Computed values

SnSi3C [Imm2, orthorhombic]
functional: r2SCAN-L
remark: doubtful: it includes the strain energy of another functional's geometry
formation energy from the elements: 0.36 eV atom⁻¹

naquite (FeSi), Ti_Fe, substituted fraction x = 1/16
functional: SevenNet-0 (machine-learned potential)
substitution energy E_sub: -0.22 eV

(101)-oriented Sc2O surface [I4_1/amd, tetragonal], 11.9 Å thick film
functional: HSE12s
remark: doubtful: it includes the strain energy of another functional's geometry
surface energy per unit area: 1.73 J/m^2

(11-20)-oriented KBiSSe surface [R3m, rhombohedral], 4.2 Å thick film
functional: WC
calculated band gap: 2.19 eV

SnTiO3, 2D form
functional: HSE06 hybrid DFT
calculated maximum bandgap in the neighbourhood of the Fermi energy: 3.338 eV
calculated ε(lowest unoccupied) − ε(highest occupied): 3.338 eV

Sc4IrBi2 [C2/c, monoclinic]
functional: r2SCAN meta-GGA
cell parameter a: 12.41 angstrom
b-axis lattice constant: 11.09 angstrom
lattice constant c: 5.577 angstrom

MnNb2Ge [Ama2, orthorhombic]
functional: PET-OMat-S (machine-learned potential)
speed of sound (shear waves, polycrystal): 2.977 km/s
elastic Debye temperature θD: 397.6 K

TiHf2TaSe8 [C2/m]
functional: r2SCAN+D3(BJ)+SOC
electronic density of states near the Fermi level (within about 0.4 eV): 0.351 states/eV per atom

Y2NCl3 [Pbcn], neutral Cl vacancy (3-fold site), 24-atom cell, from the pure elements
functional: HSE06 hybrid DFT
remark: doubtful: it includes the strain energy of another functional's geometry
energy of formation: 4.36 eV

Ge4Si5C3 [P3m1, trigonal], neutral V_Si (site 2 of 5), supercell of 48 atoms
functional: DFT (PBEsol)
electronic density of states near the Fermi level (within about 0.4 eV): 0.247 states/eV per atom

AuAg2 [I4/mmm, tetragonal], neutral Ag_Au, supercell of 27 atoms
functional: DFT-LDA
electronic density of states near the Fermi level (within about 0.4 eV): 0.276 states/eV per atom

(10-10)-oriented TiTa6Nb2 surface [P-3m1, trigonal], 8.0 Å thick film
functional: PET-OMAD-S (machine-learned potential)
surface energy per unit area: 2.54 J/m^2

IrPd3Ge2Si2 [Pm, monoclinic], Bi_Ge (site 1 of 2), substituted fraction x = 1/8
functional: HSE06 hybrid DFT
remark: doubtful: it includes the strain energy of another functional's geometry
substitution energy E_sub: 1.56 eV

LaPt2Zn4 [P4_2/mnm, tetragonal], neutral Ar_i, 28-atom supercell, referenced to the pure elements
functional: HSE06 hybrid DFT
remark: doubtful: it includes the strain energy of another functional's geometry
energy of formation: 5.69 eV

Cs2CaI3Cl [Immm, orthorhombic]
functional: HSE06 hybrid DFT
remark: doubtful: the cell and its end members may not have kept one structure
energy of mixing ΔE_mix (reference states: Cs2CaI4 and Cs2CaCl4, both in space group I4/mmm): -14.49 meV/atom

Ru6Ge2Si [P-62m, hexagonal]
functional: PBEsol+SOC
electronic density of states near the Fermi level (within about 0.4 eV): 1.193 states/eV per atom

La2RhIn8 [Cmmm], Pb substituting for In (site 1 of 3), 1 in 24
functional: HSE06 hybrid DFT
electronic density of states near the Fermi level (within about 0.4 eV): 0.325 states/eV per atom

(100)-oriented Ga5N2P2As surface [Imm2, orthorhombic], 5.5 Å thick film
functional: HSE06 hybrid DFT
calculated band gap: 0.76 eV

BaGa [P6_3/mmc, hexagonal], neutral Ga_i, 24-atom cell, Ba-rich growth conditions
functional: PET-OMAD-S (machine-learned potential)
energy of formation: 1.00 eV

Sc3InAl3N7 [Cm], Pb substituting for Sc (site 3 of 3), 1 in 9
functional: r2SCAN meta-GGA
remark: doubtful: the cells may differ in a second way, such as a distortion that only some of them made, so their differences needn't come from the stated change
calculated maximum bandgap in the neighbourhood of the Fermi energy: 1.196 eV
calculated ε(lowest unoccupied) − ε(highest occupied): 0.286 eV

Ta2VO6 [C2/m, monoclinic]
functional: HSE06 hybrid DFT
cell parameter a: 9.881 angstrom
b-axis lattice constant: 3.744 angstrom
lattice constant c: 6.824 angstrom

ordered Sn0.5Ge3.5C [I-4m2, tetragonal]
functional: HSE06 hybrid DFT
electronic density of states near the Fermi level (within about 0.4 eV): 0.174 states/eV per atom

TaCo [P6_3/mmc, hexagonal], neutral Ta_Co, supercell of 36 atoms
functional: r2SCAN meta-GGA
electronic density of states near the Fermi level (within about 0.4 eV): 1.018 states/eV per atom

Ti5Co3 [P6_3/mcm, hexagonal], neutral Ti_Co, 32-atom cell, Co-rich growth conditions
functional: DFT (PBEsol)
energy of formation: 2.19 eV